solid Ta(iPr-famd)(NMe2)3(N3), molecular solid, space group P212121, 4 formula units in the primitive cell by rev-vdW-DF2 → average length of the Ta–N bonds 2.106 angstrom, closest intermolecular C···H contact 2.72 angstrom, closest intermolecular N···H contact 2.63 angstrom, shortest C···C contact between neighboring molecules 3.35 angstrom
solid Ta(C9H20N3)(NMe2)4 (C9H20N3 has SMILES CCN=C([N-]C(C)(C)C)N(C)C), molecular crystal, space group P21/c, 4 formula units per primitive cell by rev-vdW-DF2 → average length of the Ta–N bonds 2.120 angstrom, shortest H···H contact between neighboring molecules 2.17 angstrom, closest intermolecular C···H contact 2.83 angstrom, shortest C···C contact between neighboring molecules 3.51 angstrom